First-principles data

Within harmonic transition-state theory on rev-vdW-DF2, the reaction CH3O* → HCHO* + H* on Si-terminated ZrSi2(021) (axes c < a < b) (remark: this method missed its lab check on barriers) is found to have a log₁₀ of the forward rate constant kf (s⁻¹) at 200 °C of -3.5, a log₁₀ of the forward rate constant kf (s⁻¹) at 300 °C of -0.8, a log₁₀ of the forward rate constant kf (s⁻¹) at 400 °C of 1.1 and a log10 of the reverse reaction rate per site in s⁻¹ at unit coverages and 300 °C of 2.3. gaseous InMe(NH3) (name: ammine(methyl)indium) was studied in ωB97X-D3(BJ), where its indium–carbon distance equals 2.248 Å, its indium–nitrogen distance equals 2.716 Å and its angle between the In–C and In–N bonds equals 80 degrees. Within transition-state theory on HSE06-D3(BJ)//r2SCAN+rVV10, the reaction O-H* + InCp → O-In* + CpH (InCp = (cyclopentadienyl)indium) on amorphous Al2O3 surface bearing 7.2 OH groups per nm² (1.11 nm² slab cell, gas phase at 10 Pa) (remark: r2SCAN+rVV10 missed its lab check on sticking probabilities; one patch of a glass that a learned potential made; the adsorbed molecule has a nearly broken bond; the slab has a lower form) is found to have an activation energy for reaction out of the adsorbed state from the Arrhenius equation at 250 °C of 0.72 eV and a log k (base 10, k in s⁻¹) for the surface reaction from the adsorbed state at 250 °C of 6.2. C atoms randomly occupying interstitial sites in iridium (Fm-3m) (defect-to-lattice-site ratio 12.0:100) was studied in LDA on PBEsol geometries, where its Fermi-level DOS per atom equals 1.0 states/(eV atom). Within rev-vdW-DF2, Al(CH3CH(CH2)CH3)3Cl* + Ta(CH3)3Cl* → Al(CH3CH(CH2)CH3)2Cl* + Ta(CH3CH(CH2)CH3)(CH3)3Cl* on the Al-terminated Al3Ta(110) surface is found to have an Al-C bond length in the transition state (breaking bond) of 2.39 Å, a C–Ta distance in the transition state, forming bond of 2.58 Å, a ν_imag of the transition state (magnitude, slab frozen) of 346 cm^-1, a net adsorbate charge at the transition state from Bader analysis of -1.96 e and a zero-point vibrational energy correction to the forward reaction barrier of 0.08 eV. substitutional P on Al sites at the NiAl(110)/TaN(0001) interface (WC-type TaN, Ta-terminated) (one impurity atom per 1.51 nm², near-coincidence match of 13:20 surface cells, in-plane rotation 16.1°, misfit accommodated by straining TaN 1.5% and -0.6%) was studied in r2SCAN meta-GGA (remark: this method missed its lab check; an idealized interface, with no sites tried inside the TaN; the host has moments that may be an artifact; the conductor would break within itself first), where its change in Griffith work of interfacial separation per solute atom (Rice-Wang, negative if embrittling), solute on the TaN fracture surface equals 0.45 eV and its change in Griffith work of interfacial separation due to the solute, per unit area, solute on the TaN free surface after cleavage equals 0.05 J/m^2. An O atom (of a hydroxyl; neighbours Ga at 1.94 Å (which has 4 O), Zn at 2.05 Å (4 O), Zn at 2.21 Å (5 O); H at 0.998 Å; 1.0 Å from the defect) at interstitial H (charge +1; as a hydroxyl; nearest metals Ga at 2.4 Å, Zn at 2.5 Å, Zn at 2.6 Å, Zn at 2.8 Å and Ga at 2.9 Å) in a-In–Ga–Zn–O with cation ratio In:Ga:Zn = 1:1:2 was studied in LAK on r2SCAN geometries (remark: such values missed their lab check; a learned potential made the glass), where its C_Q (e²qQ/h) of ¹⁷O equals -4.78 MHz and its quadrupolar asymmetry parameter ηQ equals 0.47. Within ωB97M-V//ωB97X-D3(BJ), the gas-phase dissociation HfI(NMe2)⁺ → HfI + NMe2⁺ (remark: not checked against measurements; a ground state's spin is unsure; the ion is taken intact, though it has a lower isomer) is found to have a D(0 K) of 6.36 eV. Within HSE06 on r2SCAN geometries, an In atom (neighbours O at 2.13, 2.13, 2.20 and 2.30 Å; H at 1.72 Å; nearest metal Zn at 3.19 Å; 1.72 Å from the defect) at interstitial H (charge -1; as H on metal; nearest metals In at 1.7 Å, Zn at 3.0 Å, Ga at 3.2 Å, Zn at 3.4 Å and Zn at 3.5 Å) in a-InGaZnO4 (cooling rate 270 K/ps) (remark: such values missed their lab check, which had only other elements; a learned potential made the glass; usually not the lowest form at this charge) is found to have a C_Q (e²qQ/h) of ¹¹⁵In of -366 MHz and a quadrupolar asymmetry parameter ηQ of 0.84. Interstitial Au in zinc-blende SiGe (F-43m) (an ordered alloy, in the lowest form on its migration path) was studied in HSE06 hybrid DFT (remark: a rival form or path lies close; not checked against measurements), where its lowest principal value of the elastic dipole tensor for q = -1, EF = E_VBM (positive = expansive) equals 6.4 eV, its intermediate principal double-force moment of the defect (elastic dipole, positive = expansive), charge -1, Fermi level at the top of the valence band equals 6.4 eV and its P_max(q = -1, EF = E_VBM), largest eigenvalue of the elastic dipole tensor (positive = expansion) equals 16.9 eV. the H-loss channel forming ZrHF2⁻ in DEA to gaseous ZrH2F2 was studied in CCSD(T)//ωB97X-D3(BJ) (remark: not checked against measurements), where its thermodynamic threshold energy at 0 K equals 2.22 eV. The TSD with Burgers vector 1c in gallium(III) nitride (P6_3mc) (b = [0001], line direction [0001], lowest-energy core found, dislocation dipole with 18 Å core separation) was studied in r2SCAN meta-GGA (remark: the same calculation in HSE06 missed its lab check), where its topmost filled level measured from the top of the bulk valence band, at a bulk gap of 2.37 eV equals 1.02 eV and its lowest empty electronic level referenced to the bulk Ev (Eg,bulk = 2.37 eV) equals 2.25 eV. Within rev-vdW-DF2, MoF6 on the (110) surface of molybdenum precovered with 3.6 CH3 species per nm² (supercell area of 1.12 nm²) (remark: it may split as it lands) is found to have a d(F_ads–Mo_surf), shortest of 2.11 Å and a length of the longest Mo-F bond within the adsorbed species of 2.09 Å. The point defect Mn_{Si} in nickel monosilicide (Pnma) was studied in RPBE + defect scattering theory (remark: not checked against measurements), where its Δρ0,avg/c in the dilute limit equals 9.07 μΩ cm per at.%. ZrO2 (polar orthorhombic Pca2₁) doped with Al on 6.25% of the cation sublattice and charge-balanced by vacancies on 1.56% of O sites ((001) film with εxx = εyy = 0% in the film plane, one quasirandom Zr30Al2O63 supercell, monodomain, index 1 for the long axis, index 3 for the polarization direction relative to fluorite) was studied in r2SCAN+rVV10 (remark: not checked against measurements), where its stiffness tensor element c11 equals 317 GPa, its stiffness tensor element c22 equals 380 GPa, its stiffness tensor element c33 equals 392 GPa, its stiffness tensor element c23 equals 131 GPa, its stiffness tensor element c13 equals 100 GPa and its stiffness tensor element c12 equals 126 GPa. Within r2SCAN+rVV10 with HSE06 band edges, the point defect H_{As} in AlAs4In3 (P-43m) (ordered alloy) (remark: spin-orbit coupling matters here, and is left out) is found to have a (0/2+) charge transition level above the VBM of 0.39 eV and a (0/2+) charge transition level below the CBM of 0.65 eV.